triclinic DyMoO4Br in P-1 by r²SCAN => largest eigenvalue of κ_lat (r2SCAN, phonon BTE, T = 300 K) 1.14 W/(m·K)
tetragonal AgZn2GaSe4 in I-42m by DD-r²SCANH with spin-orbit coupling => energy by which the lowest direct gap exceeds the band gap with the DD-r2SCANH functional 0.00 eV
cubic FeCo4Al3 in Im-3m by r²SCAN, Reuss's bound at 300 K => BR (300 K, r2SCAN) 184.9 GPa
monoclinic AsSe2 in P2_1 by AMSET without the carriers' screening of phonons (r²SCAN's bands fitted to HSE06's, with spin-orbit coupling) => μp at 600 K from AMSET 7 cm²/Vs, (S²σ)_max for hole doping (AMSET, T = 600 K) 9.1 μW/(cm K²), AMSET-predicted Seebeck coefficient α at nh = 10¹⁹ cm⁻³ and T = 600 K 482 μV/K, p-type zT_max at 600 K for an assumed κ_lat 0.47, AMSET hole mobility along the second-best axis at 600 K 8 cm²/Vs, polar optical phonon scattering rate of holes in the pure crystal at 600 K 162.3 per ps
orthorhombic AlTi2O5 in Cmc2_1 by r²SCAN+U (remark: without LO-TO splitting) => highest Γ-point phonon frequency 802 1/cm
rhombohedral HfTiN2 in R-3m by r²SCAN, from the Fermi surface => average plasma frequency 6.98 eV
monoclinic Cu2MgSiSe2S2 in C2 by r²SCAN => electronic part of the relative permittivity at the r²SCAN level 6.59
monoclinic NiPtSi2 in P2_1/m by r²SCAN => ΔHf -0.59 eV per atom